Crystal & Space group & System & Method & Remark & E$_{surf}$ [J/m^2] \\
\hline
NaBaBS$_{3}$(1 1 0) surface & C2/m & - & r2SCAN+rVV10 & - & 0.51 \\
Tc$_{2}$FeAl$_{3}$(1 0 3) surface & Pmmm & - & r²SCAN & - & 1.94 \\
NbMnSi & P-62m & (11-20) surface & r²SCAN & - & 2.49 \\
Cs$_{2}$V$_{4}$O$_{9}$(0 0 1) surface & I$\bar{4}$2d & - & r²SCAN & may be polar & 0.89 \\
La3YO6 & R-3 & (11-23) surface & r²SCAN & - & 1.03 \\
CaAu$_{2}$Cd$_{5}$(1 2 1) surface & Immm & - & r²SCAN & - & 0.67 \\
TiMnPt$_{2}$(1 0 3) surface & P4/mmm & - & r²SCAN & - & 1.91 \\
Cr$_{3}$GaN(1 1 0) surface & P$\bar{4}$m2 & - & r²SCAN & - & 1.88 \\
scandium dioxide (ScO$_{2}$) & C2/m & (1 1 $\bar{1}$)-oriented surface & r2SCAN+rVV10 & - & 1.22 \\
Mg$_{3}$Al$_{2}$Se$_{6}$(10$\bar{1}$0) surface & R3 & - & r²SCAN & - & 0.49 \\
AgFe2InTe4 & I-42m & (213) surface & r2SCAN+rVV10 & - & 0.49 \\
L12 Fe3Ga & Pm-3m & (110) surface & r²SCAN & - & 2.28 \\
LaScSi(0 0 1) surface & I4/mmm & - & r²SCAN & - & 0.62 \\
zinc-blende copper(I) iodide(1 1 0) surface & - & - & r²SCAN & - & 0.14 \\
Nb$_{4}$FeP(2 1 1) surface & P4/mcc & spin-restricted & GGA-PBEsol & - & 2.45 \\
PbAs$_{2}$O$_{6}$(0001) surface & P$\bar{3}$1m & - & r²SCAN & - & 0.46 \\
Ba2ScO4 & I4/mmm & (211) surface & r²SCAN & - & 0.63 \\
Mg$_{2}$Au$_{3}$Ga(10$\bar{1}$4) surface & P$\bar{3}$m1 & - & r²SCAN & - & 0.77 \\
ThOs2Ge2 & I4/mmm & (105) surface & r²SCAN & - & 1.54 \\
Sr3(BO3)2 & R-3c & (0001) surface & r²SCAN & - & 0.60 \\
ordered CdTe$_{0.5}$Se$_{0.5}$(1 1 2) surface & P$\bar{4}$m2 & - & r2SCAN+rVV10 & - & 0.40 \\
magnesium zirconate (MgZrO$_{3}$) & R$\bar{3}$ & (10$\bar{1}$4)-oriented surface & r²SCAN & - & 1.12 \\
tetracyanoethylene (C$_{6}$N$_{4}$) & P2$_{1}$/c & (1 1 $\bar{2}$)-oriented surface & r2SCAN+D4 & - & 0.14 \\
MoMnP(2 1 0) surface & Pnma & - & r²SCAN & - & 1.53 \\
Ir4CuGa3 & I4/mmm & (100) surface & r²SCAN & - & 1.85 \\
LiMgAuSn & F-43m & (311) surface & r2SCAN+rVV10 & - & 0.70 \\
AgCu2PS4 & Pmn21 & (230) surface & r²SCAN & perhaps lowered by a distortion & 0.29 \\
La$_{3}$SnSi(1 3 0) surface & Cmmm & - & r²SCAN & - & 0.92 \\
Ba$_{2}$OTe(1 1 0) surface & P4/nmm & - & r²SCAN & - & 0.26 \\
ordered HgSe$_{0.25}$S$_{0.75}$(1 2 0) surface & Pmn2$_{1}$ & - & r2SCAN+rVV10 & perhaps lowered by a distortion & 0.28 \\
Fe$_{6}$Al$_{2}$B(1 0 0) surface & Fm$\bar{3}$m & - & r²SCAN & - & 2.02 \\
Ba$_{4}$FeNbO$_{8}$(1 0 2) surface & P2$_{1}$/c & - & r2SCAN+U & perhaps lowered by a distortion & 0.61 \\